Computed values

Task: estimate the r2SCAN result for Ge<sub>2</sub>SbO<sub>6</sub> (#15).
Answer: Fermi-level density of states 0.087 per eV per atom